Calculated properties

crystal, symmetry, functional, remark, magnetic moment per atom [μB/atom]
rhombohedral Al3Ni4Mn, R-3m, DFT (r2SCAN), the magnetic order is undecided, 0.00
tetragonal Al2CoMn, I4/mmm, DFT (r2SCAN), the magnetic order is undecided, 0.00
triclinic AuPb15K8Cs8Cl48, P1, r2SCAN+rVV10, the magnetic order is undecided, 0.01
triclinic NbCaO4, P-1, hybrid DFT (HSE06), -, 0.00
orthorhombic ZnPtSc, Cmcm, r2SCAN+rVV10, -, 0.00
tetragonal ordered Mg0.8Cd0.2Te, I-4, DFT (r2SCAN), -, 0.00
orthorhombic HgAgSr2, Amm2, r2SCAN+rVV10, -, 0.00
Sc7Pt2Te2, Imm2, r2SCAN+rVV10, the magnetic order is undecided, 0.06
rhombohedral Hf2Y2N3, R-3m, DFT (r2SCAN), the magnetic order is undecided, 0.07
BiGaTe2, R3m, DFT (r2SCAN), -, 0.00
1T-CrS2, -, r2SCAN+rVV10, -, 0.71
triclinic Mo6Zn7O24, P-1, r2SCAN+U, -, 0.00